Simulation summary

LaYTl2S4 [P2/m], +1.6% biaxial strain in the (001) plane by DSH => calculated direct band gap 2.942 eV
rhombohedral CdZnIn4O8 [R3m, no. 160], -0.8% biaxial strain parallel to (0001) by HSE06 hybrid DFT => calculated direct band gap 2.140 eV, energy difference ΔE with respect to the unstrained lattice 1.450 meV/atom, mean in-plane normal stress in the tension-positive convention -2.205 GPa